Computed values

r2SCAN ΔSCF on r2SCAN+rVV10 geometries gives a surface Zr atom (bonded to 6 O, and to N of the adsorbate; 1.2 Å below the adsorbate-free surface's top heavy atom) beside reacted Ta(NtBu)(NEt2)3 (split into C12H29N3Ta (on O and Zr) and C4H10N (on Zr)) on bare monoclinic ZrO2(-111) (coverage 0.56 per nm²) (remark: its lab check passed, but had no case like this; its calibration, in a metal, may not carry over; other products may be lower; less sure for a transition metal in a compound) a core-level Zr 3d5/2 binding energy (from the vacuum level of the adsorbate-free surface, calibrated to one measured line) of 186.22 eV.